DFT results

rev-vdW-DF2 predicts that the band of the C-O stretch of CO bonded to Ru (the higher in wavenumber of 2 such; one mode per cell) at the reacting site before the step O-Ru(C5H5)(CO)2* + H2O → O-Ru(OH)(CO)2* + CpH (earlier: RuCpEt(CO)2 binds at O-H and loses Et as C2H6) on Q³ α-cristobalite SiO2(101) surface (4.9 SiOH nm⁻²) (lateral cell size 1.6 nm²) has a bond length averaged over the stretching bonds of 1.157 angstrom.